Simulation summary

monoclinic Hf<sub>3</sub>NiSi<sub>3</sub> [C2/m, monoclinic] | r2SCAN meta-GGA | absorption of a small sphere in water (400 to 700 nm) 13 μm²/μm³ | absorption of a small sphere in water (700 to 1350 nm) 5.0 μm²/μm³